| Formula | Symmetry | System | Functional | Remark | Result | experiment |
|---|---|---|---|---|---|---|
| CGe2 | P3m1, no. 156 | - | WC | - | density of states N(E) averaged over approximately E_F ± 0.4 eV 0.148 states/eV per atom | - |
| GaGe2Si | P1, no. 1 | P1 configuration, 62% heteroatomic pairs | LDA | doubtful | density of states N(E) averaged over approximately E_F ± 0.4 eV 0.343 states/eV per atom | - |
| GeS2 | Pa-3, no. 205 | - | LDA | - | density of states N(E) averaged over approximately E_F ± 0.4 eV 0.434 states/eV per atom; shear modulus (VRH average) 24.57 GPa; Hill-averaged Young's modulus 67.53 GPa | GeS2 (amorphous): shear modulus = 6.06 GPa (glass, listed for glass transition range), Young's modulus = 20 GPa |
| Fe3Co4Ni2Si3 | P-3m1 | - | AM05 | doubtful: the average over energy may be far from the value at the Fermi level itself, and can even change the other way | density of states N(E) averaged over approximately E_F ± 0.4 eV 0.965 states/eV per atom | - |
| C3HfVW | P-3m1, no. 164 | pressurized to 15 GPa | PBE | - | density of states N(E) averaged over approximately E_F ± 0.4 eV 0.411 states/eV per atom | - |
| CrTaN2 | P4/mmm | no spin | LDA | - | density of states N(E) averaged over approximately E_F ± 0.4 eV 0.960 states/eV per atom; energy relative to the FM-initialized state 321.8 meV per Cr atom | - |
| Nb2Pt3SSe9 | P3m1, no. 156 | at the lattice parameters of V2Pt3SSe9 | optB88-vdW | - | density of states N(E) averaged over approximately E_F ± 0.4 eV 0.429 states/eV per atom | - |
| YSc4AlN6 | P4mm | +2% biaxial strain in the (001) plane | TPSS | doubtful: the average over energy may be far from the value at the Fermi level itself, and can even change the other way | density of states N(E) averaged over approximately E_F ± 0.4 eV 0.028 states/eV per atom | - |
| GaMn3N | Pm-3m, no. 221 | spin-restricted | PBEsol | - | density of states N(E) averaged over approximately E_F ± 0.4 eV 1.379 states/eV per atom; energy relative to the FM-initialized state 102.9 meV per Mn atom | - |
| ReS8Sn2W | P3m1, no. 156 | - | rev-vdW-DF2 | - | density of states N(E) averaged over approximately E_F ± 0.4 eV 0.217 states/eV per atom | - |
| Sn4SSeTe6 | Pm | - | r2SCAN+rVV10 | doubtful: the cells may differ in a second way, such as a distortion that only some of them made, so their differences needn't come from the stated change | density of states N(E) averaged over approximately E_F ± 0.4 eV 0.359 states/eV per atom | - |
| Ta5NbN6 | P-6 | - | BLYP | - | density of states N(E) averaged over approximately E_F ± 0.4 eV 0.136 states/eV per atom | - |